formula, case, theory, remark, result
a-Si:H with 10 at.% H (H12Si108 model), "one Ar atom, passing through the 11-membered silicon ring at one cell's bottleneck, centered 0.77 Å from the nearest atom of the glass before gas insertion, closest approach Ar to H 2.27 Å", r2SCAN+rVV10, a learned potential made the glass, hopping distance for the barrier crossing 6.4 Å; largest net host-atom displacement for the hop across the barrier 2.1 Å; E_TS − E(shallower site) for that single hop at coarser settings 1.06 eV; E_TS − E(deeper site) for that single hop at coarser settings 2.44 eV
corundum (alumina), "C_Al–Si_Al complex, charge +2, atom: C with 3 O at 1.30 Å, part of the defect", r2SCAN meta-GGA, -, ground-state q_Bader(C) 2.31 e
Mo(cyclo[CCHCHCHCH])Cp adsorbed on Mo(321), -, rev-vdW-DF2, -, Bader charge on the adsorbate (net) -0.90 e; ΔΦ upon adsorption (1 adsorbate per 1.67 nm²) -0.55 eV; highest harmonic vibrational frequency of the adsorbate 3148 cm⁻¹
"methylated amorphous SiO2 (a model of SiOCH), with 2.8 Si-CH3 and 1.4 OH per nm²", "reaction C5H10F3OSi* + H* → C5H11F3OSi at a full inhibitor layer of (dimethylamino)dimethyl(3,3,3-trifluoropropyl)silane (bound by SiMe2(C2H4CF3)(NMe2) + H* → SiC5H10F3* + C2H7N; 0.7 per nm²), 1.45 nm² cell", optB88-vdW//r2SCAN+rVV10, "r2SCAN+rVV10 missed its lab check on layers' densities and losses; a higher saddle may lie on the way; from a constrained structure, not a true saddle; one patch of a glass that a learned potential made; the saddle may be that of another motion; the slab may have a lower form", ΔE‡ 5.90 eV
tetragonal (P42/nmc) Hf0.5Zr0.5O2 with In on 12.5% of the cation sites and Ta on 12.5% of the cation sites, "stress-free, one quasi-random Hf12Zr12In4Ta4O64 cell", r2SCAN+rVV10, "the tetragonal cell is distorted, and is tetragonal only on average", Bader charge of In (average) 2.03 e; Bader charge of Hf (average) 2.74 e; Bader charge of Zr (average) 2.69 e; Bader charge of Ta (average) 3.02 e; Bader charge of O (average) -1.33 e
amorphous oxide of Ga and Zn in the atomic ratio 1:5, "Zn atom (neighbours O at 1.93, 2.01, 2.14 and 2.18 Å; nearest metal Zn at 2.96 Å; 2.03 Å from the defect) at an O vacancy (charge +1; the missing O was bonded to 4 Zn; nearest metals Zn at 2.0 Å, Zn at 2.0 Å, Zn at 2.1 Å, Zn at 2.2 Å and Zn at 2.8 Å)", r2SCAN meta-GGA, not checked against measurements; a learned potential made the glass; it may ionize in a larger cell; the isotropic part lacks core polarization; this form is never the stable one in HSE06, zinc-67 isotropic hyperfine constant 18.7 MHz; ⁶⁷Zn hyperfine tensor eigenvalue closest to zero 16.3 MHz; ⁶⁷Zn hyperfine principal value (intermediate in magnitude) 18.2 MHz; largest-magnitude ⁶⁷Zn A-tensor principal component 21.7 MHz
the aqueous reaction H3PO4 + SiH(OSiH3)3 → P(O)(OH)2(OSiH(OSiH3)2) + SiH3(OH), "undissociated molecules at 1 mol/L in pure water, no explicit solvent", PBE0-D3(BJ)/SMD//B3LYP-D4, checked against only a few measurements, reaction Gibbs energy Δ_rG at 25 °C 13.8 kJ mol⁻¹
gas-phase reaction e + CHFBr2 → CHBr2 + F⁺ + 2e, -, r2SCAN-D4//ωB97X-D3(BJ), -, thermodynamic threshold energy at 0 K 22.00 eV
the second intermediate in the aqueous cleavage of the Si-N bond of Si(NH2)F2-N(SiH3)2 (a cluster model of silicon nitride) by F⁻, "3 further explicit waters, etchant at 1 mol/L, associative path; at this point: adduct", B3LYP-D4/C-PCM, -, interatomic distance r(Si-N) for the bond to the departing group 1.829 Å; Si-O bond length (entering group) 1.743 Å; new bond–leaving group bond angle 94 degrees
the aqueous equilibrium [Ce(H2O)9]⁴⁺ + H3SiO4⁻ ⇌ [Ce(H3SiO4)(H2O)7]³⁺ + 2 H2O, "ligand, in any protonation state: silicate", ωB97M-V/SMD//B3LYP-D4 with 12 explicit outer waters, this method missed its lab check; the method's mean absolute error on like measurements is 1.8 log units, common logarithm of the equilibrium binding constant at 25 °C 7.9; standard reaction free energy ΔG° at 25 °C -45.1 kJ mol⁻¹
a Si dangling bond (backed by two C and one N) near the interface of nitrided SiO2 on 4H-SiC(11-20), "0.6 Å into the 4H-SiC from interface 2, total charge 0, reaction: Si-H + HF → Si-F + H2", r2SCAN + harmonic transition-state theory, one path at one site in one model; only H's modes are counted; no tunnelling; not checked against measurements, "k_f,H/k_f,D at 125 °C 2.9; k_f,H/k_f,D at 400 °C 2.1; ratio of reverse rate constants for H and D, k_r(H)/k_r(D), at 125 °C 2.4; ratio of reverse rate constants for H and D, k_r(H)/k_r(D), at 400 °C 2.1"
"thiophene adsorbed on Si(100)-(2×1), with one H on each dimer atom", 0.85 intact molecules per nm², HSE06-D3//r2SCAN+rVV10, not checked against measurements, E_ads (negative for stable adsorption) -0.41 eV
gas-phase dissociation Hf(OMe)4(OH2) → Hf(OMe)4 + H2O, -, ωB97M-V//ωB97X-D3(BJ), not checked against measurements, BDE(0 K) 0.43 eV
non-crystalline InGaZnO4 carrying 6.9 OH per nm² of surface, "C atom (bonded to 3 H and C) of intact adsorbed EtOH, adsorbed at an areal density of 0.86/nm²", r2SCAN ΔSCF on r2SCAN+rVV10 geometries, "its lab check passed, but had no case like this; one small patch, and a learned potential made the glass; the surface is metastable, as it has a lower form", "C 1s binding energy (referenced to the vacuum level of the adsorbate-free surface, calibrated to one measured line) 289.88 eV"
clean CoSi2(111) surface with Si–Co–Si trilayer termination, "Si atom (bonded to 2 N and 2 C) of intact adsorbed SiMe2(NMe2)2, adsorbed at an areal density of 0.91/nm²", PBEsol ΔSCF on r2SCAN+rVV10 geometries, "its lab check passed, but had no case like this; the hole is probably overscreened in this small cell", Si 2p3/2 XPS peak position on a Fermi-referenced binding-energy scale calibrated with one measured line 102.32 eV; XPS chemical shift of Si 2p3/2 from the substrate component 2.74 eV
layered hexagonal (held flat) AlN with Mg on 8.33% of the cation sites and Si on 8.33% of the cation sites, "stress-free, one quasi-random Al40Mg4Si4N48 cell", DFT (PBEsol), not checked against measurements, relative energy (wurtzite phase = 0) 176.8 meV per formula unit
bare Ru(0001), "tetrakis(tert-butoxo)hafnium adsorbed on a full inhibitor layer of acetic acid (bound by AcOH → C2H3O2* + ½ H2; 7.6 per nm²), less one molecule per cell,, 1.57 nm² cell, gas at 10 Pa", transition-state theory on rev-vdW-DF2//r2SCAN+rVV10, not checked against measurements; with estimated vibrations, "common logarithm of the fraction of sites occupied by the intact molecule at equilibrium at 250 °C, disregarding reactions -12.0"
CH4 adsorbed on the (110) facet of Al3Ta with Al as the terminating layer, -, detailed balance with unit sticking on rev-vdW-DF2, this method missed its lab check on binding energies, lg(k_des/s⁻¹) at T = 200 °C 11.4; lg(k_des/s⁻¹) at T = 300 °C 11.4; lg(k_des/s⁻¹) at T = 400 °C 11.4
gas-phase reaction RuO4 + cyclo[NHSiH2NHSiH2] → RuO3(cyclo[NSiH2NHSiH2])(OH), second reactant: a molecular model of a silazane ring of two Si; surface modeled: silicon nitride, CCSD(T)//ωB97X-D3(BJ), "not checked against measurements; a structure keeps a stray imaginary mode; a species has a lower, rearranged form", enthalpy of reaction at 298 K 89.0 kJ mol⁻¹
Y-substituted wurtzite Al0.67Sc0.33N (8.33% cation-site substitution), "film orientation (0001), -2% biaxial strain, Al28Sc16Y4N48 simulation cell, one quasi-random structure", r2SCAN+rVV10, not checked against measurements, "longitudinal bulk acoustic wave velocity along the c axis, open circuit 8.64 km/s"
reaction MoO2ClI(g) → MoO2I(g) + Cl(g), -, PBE0-D3(BJ)//ωB97X-D3(BJ), not checked against measurements, BDE(0 K) 4.22 eV
W(110) (clean surface), "reaction HfCl4 → HfCl3* + Cl* at a full inhibitor layer of thiophene (bound by thiophene → C4H4S*; 2.7 per nm²), less one molecule per cell,, in-plane cell area 1.48 nm²", optB88-vdW//r2SCAN+rVV10, not checked against measurements; an unconfirmed saddle, "energy of the transition state with respect to the separated reactants -1.58 eV; barrier height measured from the adsorbed state 0.71 eV; shift of the transition-state energy by the inhibitor, inhibited less uninhibited surface, each at its best site 0.86 eV"
single gas-phase pair of neutral Xe and Hg atoms, "lowest electronic state found, head-on collision, vs. center-of-mass energy", scalar-relativistic LDA, not checked against measurements, distance of closest approach r_0 at E = 1000 eV 0.782 Å; distance of closest approach r_0 at E = 3000 eV 0.574 Å
TS of the ligand exchange WF6(g) + BH3(g) → WHF5(g) + BH2F(g), reaction step 1 of 2 on the singlet potential energy surface, ωB97X-D3(BJ), -, d(W–F) for the bond broken by the reaction 1.91 Å; Mayer bond order of the W–F bond broken in the reaction 0.80; d(B–H) for the bond broken by the reaction 1.21 Å; Mayer bond order of the B–H bond broken in the reaction 0.88; W-H internuclear distance for the bond formed in going from reactants to products 2.63 Å; Mayer bond order for the tungsten–hydrogen bond established in the course of the reaction 0.10
monoclinic gallium oxide, "Co_Ga center, charge +1, spin 1/2, on the Ga site with 6 O at a mean 2.00 Å, about Cs symmetry, nucleus: O with 1 Co at 1.84 Å and 2 Ga at 1.88 Å, 1.84 Å from the atom with the most spin", r2SCAN on HSE06 geometries, -, ¹⁷O quadrupolar coupling constant C_Q 5.37 MHz; integrated spin magnetization in the atom's Voronoi volume 0.116 electrons
bare TiC(100), "etch step NF3(g) → F (on 1 Ti) + NF2 (on 1 Ti) (NF3 breaking its N-F bond), 1.21 nm² cell", r2SCAN+rVV10, not checked against measurements; a structure isn't fully relaxed; the path was followed in a higher electronic state, "barrier height measured from the adsorbed state 0.24 eV; E_TS − E_separated reactants -0.18 eV; transition-state energy relative to the final state, E_TS − E_FS 1.95 eV; largest cumulative energy rise between any state and a later one on the reaction pathway 0.24 eV"
Cu2O(100) with 5.6 bridging OH per 100 Å² (model for the native oxide on copper), "reaction MoOCl4 → MoOCl3* + Cl*, 1.43 nm² supercell, gas pressure 10 Pa", transition-state theory on rev-vdW-DF2//r2SCAN+rVV10, this method missed its lab check on sticking probabilities; a spin crossing wasn't calculated; an electron probably moves on adsorption, base-10 logarithm of the unimolecular rate constant from the adsorbed state in s⁻¹ at 250 °C 7.3
the reaction CH2CH* → CH2C* + H* on Si-terminated C54-TiSi2(111), -, harmonic transition-state theory on r2SCAN+rVV10//rev-vdW-DF2, the same calculation in rev-vdW-DF2 missed its lab check on barriers, "log10 of the forward rate constant in s⁻¹ at 200 °C 0.5; log10 of the forward rate constant in s⁻¹ at 300 °C 2.8; log10 of the forward rate constant in s⁻¹ at 400 °C 4.3; 300 °C reverse rate constant per site at unit coverages, log10(k/s⁻¹) 5.4"
gas-phase dissociative electron attachment e⁻ + CoCp(CO)(PH3) → CoCp(CO)⁻ + PH3, -, ωB97M-V//ωB97X-D3(BJ), not checked against measurements; the double hybrid and the other functionals disagree; spin-contaminated, thermodynamic threshold energy at 0 K -0.12 eV
gaseous RuO2, -, PBE0-D3(BJ), -, dipole moment μ 1.71 D; HOMO energy (E_HOMO) -7.86 eV; calculated HOMO-LUMO gap (E_LUMO − E_HOMO) 3.71 eV; zero-point energy (ZPE) 13.2 kJ mol⁻¹; S°(298 K) 265 J/(mol K)
amorphous oxide of In and Zn in the atomic ratio 1:1, "O atom (bonded to 2 In and 2 Zn; 3.75 Å from the defect) at an O vacancy holding two H (charge +2; as one H on metal and a hydroxyl; the missing O was bonded to 4 In; nearest metals In at 1.9 Å, In at 2.2 Å, In at 2.3 Å, In at 2.3 Å and Zn at 3.5 Å)", r2SCAN meta-GGA, "not checked against measurements; a learned potential made the glass; without the cell's charged background, about 0.2 eV higher per unit of positive charge; with the core hole its sign may differ", initial-state O 1s core-level shift (CLS) from the mean O binding energy in the defect-free film 0.03 eV; initial-state O 1s core-level binding energy shift relative to the same atom in the defect-free structure 0.33 eV
amorphous In-Zn oxide (In:Zn = 1:5), "60 Zn atoms, defect-free, quenched sample 2", HSE06 on r2SCAN geometries, such values missed their lab check; a learned potential made the glass, mean absolute ⁶⁷Zn NQCC (C_Q) over all Zn nuclei 19.8 MHz; average magnitude of C_Q(⁶⁷Zn) for the 47 Zn atoms bonded to 4 O 20.3 MHz; average magnitude of C_Q(⁶⁷Zn) for the 12 Zn atoms bonded to 5 O 16.0 MHz